clean CoSi2(111) surface with Si–Co–Si trilayer termination, C atom (bonded to 3 H and C) of intact adsorbed acetic acid, adsorption density 0.91 nm⁻²
functional: r2SCAN on r2SCAN+rVV10 geometries
remark: at best metastable, as a reacted form is lower
Bader charge of C (ground state): 0.06 e

HfN (space group Fm-3m), vacancy-mediated migration of zinc, Hf-site substitutional–vacancy pair, vacancy also on the Hf site
functional: RPBE on r2SCAN geometries
remark: not checked against measurements
solute-vacancy binding energy (positive if they attract): 0.10 eV

amorphous gallium-zinc oxide (2:1 Ga:Zn), H atom (of a hydroxyl; nearest O at 1.005 and 1.63 Å; its O has Ga at 1.90 Å (which has 4 O), Zn at 1.99 Å (4 O), Zn at 2.19 Å (4 O)) at interstitial H (charge -1; as a hydroxyl; nearest metals Ga at 2.4 Å, Zn at 2.4 Å, Ga at 2.7 Å, Ga at 2.9 Å and Ga at 2.9 Å)
functional: HSE06 on r2SCAN geometries
remark: such values missed their lab check, which had only other elements; a learned potential made the glass; metals trap two of the electrons, and in HSE06 such forms are almost never as stable as charge +1; includes a lasting rearrangement of the glass
quadrupole coupling C_Q of ²H: 0.181 MHz
field-gradient asymmetry η: 0.04

neutral Ta–O bond hydrolysis in TaO(OH)2–OTaO(OH)2 (Ta2O5 cluster model) in water, hydrolysis in pure water, 3 additional explicit water molecules
functional: LC-ωPBE-D3(BJ)/SMD//B3LYP-D4
remark: this method missed its lab check; includes the metal's uptake of water; the metal may hold too few waters; forms with a further bridge, which can be much lower, were left out
Gibbs energy of the reactant complex relative to the separated reactants (25 °C): -69.5 kJ/mol
Gibbs energy of the transition state relative to the separated reactants (Ta-O breaks, 25 °C): -6.7 kJ/mol
Gibbs energy of the product complex relative to the separated reactants (25 °C): -52.1 kJ/mol

AlH2Cl* → AlHCl* + H* on the Al-terminated Al3Ta(110) surface
functional: optB88-vdW//rev-vdW-DF2
remark: the same calculation in rev-vdW-DF2 missed its lab check; the top lies below the separated reactants or products
activation barrier from the adsorbed reactant: 0.57 eV
energy of the transition state relative to the gas-phase reactant: -1.50 eV

amorphous form of Ga2O3, Ga atom (bonded to 5 O; 2.91 Å from the defect) at an O vacancy holding one H (charge -1; as H on metal; the missing O was bonded to 3 Ga; nearest metals Ga at 1.3 Å, Ga at 1.6 Å, Ga at 2.6 Å, Ga at 3.5 Å and Ga at 3.5 Å)
functional: DFT-r2SCAN
remark: such values missed their lab check; a learned potential made the glass; metals trap two of the electrons, and in HSE06 such forms are almost never as stable as charge +1
quadrupole coupling C_Q of ⁷¹Ga: 19.8 MHz
field-gradient asymmetry η: 0.41

the reaction BHF* → BH* + F* on Mo(321)
functional: harmonic transition-state theory on rev-vdW-DF2
remark: this method missed its lab check on barriers
log10 of the forward rate constant in s⁻¹ (200 °C): 9.5
log10 of the forward rate constant in s⁻¹ (300 °C): 10.1
log10 of the forward rate constant in s⁻¹ (400 °C): 10.5
log10 of the backward rate constant in s⁻¹ (300 °C, per site at unit coverages): 2.8

pristine (111) facet of Pt, ordered monolayer of the thiol C11H24S (R-SH → RS* + ½ H2, R = undecyl), Γ = 4.28 molecules nm⁻², 2/cell
functional: rev-vdW-DF2
remark: this kind of calculation missed its lab check; such tilts were far too large
mean tilt of the tails from the surface normal: 40 degrees

beta-Si3N4 (space group P6_3/m), point defect O(N), N site with Si coordination number 3 and average bond distance 1.73 Å, supercell moment 0 μB for charge +1, 1 μB for charge 0
functional: HISS
remark: one charge is never the lowest (negative U); one vibration describes it poorly; from an extrapolated curve; such barriers missed their lab check, and real ones can be far lower
classical capture barrier from the configuration-coordinate curves (electron capture at charge +1): 0.34 eV
Marcus capture barrier (electron capture at charge +1): 0.09 eV
Marcus capture barrier (hole capture at charge 0): 0.25 eV

amorphous SiO2 surface model (OH coverage = 4.1 nm⁻²), band of the Si-O stretch of OH bonded to Si (mixed with the motion of the slab's own bonds; 3 modes per cell), supercell cross-section 1.5 nm²
functional: DFT-PBEsol
remark: not checked against measurements; one small patch, and a learned potential made the glass
infrared intensity (per cell, field normal to the surface): 64 km/mol

one added water molecule (whole or as two hydroxyls) in amorphous In-Ga oxide (In:Ga = 3:1), at a site beside a void where it rests at charge 0 as two hydroxyls, with O bonded to Ga at 1.95 Å, In at 2.14 Å, In at 2.30 Å, and O bonded to Ga at 1.88 Å, In at 2.24 Å
functional: DFT-HSE06
remark: a learned potential made the glass; not checked against measurements, and a related check on crystals missed; one site in one model; includes a lasting rearrangement of the glass
energy as two hydroxyls less that as the whole molecule: -0.83 eV

sixth intermediate in the aqueous cleavage of the Si-N bond of Si(NH2)2F-NHSiH3 (a cluster model of silicon nitride) by water (helped by H3PO4), 3 further explicit waters, etchant at 1 mol/L, associative path; at this point: adduct
functional: B3LYP-D4/C-PCM
Si-N distance (bond to the leaving group): 1.825 Å

adsorbed AlCl3 on clean TiN(100), not dissociated, surface concentration 0.86E14 cm-2
functional: vdW-DF2
shortest bond from adsorbate Al to surface N: 1.88 Å

clean (111) surface of copper, tricarbonyl(trimethylenemethane)ruthenium adsorbed on a full inhibitor layer of butylphosphonic acid (bound by BuPO3H2 → PC4H10O3* + ½ H2; 5.4 per nm²), less one molecule per cell,, simulation cell cross-section 1.48 nm²
functional: r2SCAN+rVV10
remark: not checked against measurements; the reference layer relaxed to a lower form
molecular adsorption energy (negative if bound): -0.46 eV

clean (0001) surface of ruthenium, reaction BuNH2 → C4H10N* + H* (by N-H scission; BuNH2 = butylamine), 1.01 nm² periodic slab, gas held at 10 Pa
functional: transition-state theory on optB88-vdW//r2SCAN+rVV10
remark: r2SCAN+rVV10 missed its lab check on sticking probabilities; assumes that the H is carried off; with estimated vibrations
log10 of the net rate per site in s⁻¹, ignoring competing reactions (150 °C): -0.5
log10 of the net rate per site in s⁻¹, ignoring competing reactions (250 °C): 2.0
log10 of the net rate per site in s⁻¹, ignoring competing reactions (350 °C): 2.8
log10 of the net rate per site in s⁻¹, ignoring competing reactions (450 °C): 2.3

gaseous GaMeEt, name: ethyl(methyl)gallium
functional: PBE0-D3(BJ)//ωB97X-D3(BJ)
remark: not checked against measurements
vertical ionization energy: 6.88 eV
adiabatic ionization energy: 5.83 eV
vertical electron affinity: 0.53 eV
adiabatic electron affinity: 0.91 eV
anion vertical detachment energy: 1.18 eV

gas-phase silylation reaction AlH(CH3)2 + SiHCl3 → AlH(SiCl3)(CH3) + CH4
functional: ωB97X-D3(BJ)
reaction entropy at 298 K and 1 bar: -16.3 J/(mol K)
zero-point contribution to the reaction enthalpy: 4.5 kJ/mol

AlMe2Cl adsorbed on bare Ge(100), with buckled dimers (p(2×2)), not dissociated, surface concentration 0.78E14 cm-2
functional: RPBE-D3//r2SCAN+rVV10
remark: the same calculation in r2SCAN+rVV10 missed its lab check; at best metastable, as a reacted form is lower in r2SCAN+rVV10
adsorption energy (against half a free [AlMe2Cl]2 molecule): -0.62 eV

gaseous Ir(C2H4)⁺, cation of: (ethylene)iridium
functional: ωB97M-V//ωB97X-D3(BJ)
ground-state spin multiplicity: 3

Ta (space group Im-3m), free-standing 1.15 nm thick (111) film, 12 atomic layers thick, [10-1] transport direction, T = 300 K
functional: RPBE on rescaled r2SCAN geometries
remark: not checked against measurements; functionals differ widely on its moments
ballistic conductance per width (Fermi level shifted by -0.2 eV): 10.6 G₀/nm
ballistic conductance per width (Fermi level shifted by -0.1 eV): 9.12 G₀/nm
ballistic conductance per width (Fermi level shifted by +0.1 eV): 7.54 G₀/nm
ballistic conductance per width (Fermi level shifted by +0.2 eV): 7.32 G₀/nm

bare RuAl(110), surface Al atom (bonded to 6 Ru and 3 Al, and to Cl of the adsorbate; level with the adsorbate-free surface's top heavy atom; one of 2 alike) beside reacted GaCl3 (split into ClGa (on Ru) and 2 × Cl (on Al and Ru)), coverage 1.00 per nm²
functional: PBEsol ΔSCF on r2SCAN+rVV10 geometries
remark: its lab check passed, but had no case like this; its calibration, in a metal, may not carry over; other products may be lower
core-level Al 2p3/2 binding energy (from the Fermi level, calibrated to one measured line): 72.31 eV

AlCl adsorbed on Ni(111)
functional: r2SCAN+rVV10//rev-vdW-DF2
remark: the same calculation in rev-vdW-DF2 missed its lab check on binding energies
harmonic free energy of adsorption at 10 Pa (200 °C): -2.13 eV
harmonic free energy of adsorption at 10 Pa (300 °C): -1.90 eV
harmonic free energy of adsorption at 10 Pa (400 °C): -1.67 eV

Al in place of one Sc atom 4.8 Å below the Sc-terminated ScSi(010) surface, axes c < a < b
functional: r2SCAN+rVV10 on rescaled rev-vdW-DF2 geometries
remark: the same calculation in rev-vdW-DF2 missed its lab check on pure metals; run without spin, though it may be magnetic
substitution energy (Al taken from solid Al, Sc returned to solid Sc): 2.69 eV

tetragonal SrTiO3 (space group I4/mcm), point defect H(i), charge +1, atom: Sr with 1 H at 2.43 Å and 12 O at 2.57 to 3.03 Å, 2.4 Å from the defect
functional: DFT-r2SCAN
Bader charge of Sr (ground state): 1.62 e
change in the Bader charge of Sr (from the perfect crystal): -0.01 e